Crystal & Space group & System & Functional & Calculated band-gap energy [eV] \\
\hline
HfKLaO$_{6}$Sn & P4mm & 1/1 superlattice & GGA-PBEsol & 2.93 \\
Zn2SeS & Pmn21 & - & PBE0 & 3.52 \\
CoI$_{2}$ & - & isolated sheet, 2L, θ = 0°, I aligned over a deeper I atom & LDA & 0.00 \\
ordered In$_{0.5}$Ga$_{0.5}$Se & - & isolated sheet, bilayer, 180° twist, Se on top of In & r2SCAN+rVV10 & 1.46 \\